Simulation summary

Calculations on titanium rhodium silicide (TiRhSi) (P2₁/m) with r2SCAN meta-GGA yield a (ρλ)_max (worst transport axis) of 54.9 ×10⁻¹⁶ Ω m². Calculations on CaMg2Pd (Cmcm) with r2SCAN meta-GGA yield a (ρλ)_max (worst transport axis) of 17.7 ×10⁻¹⁶ Ω m².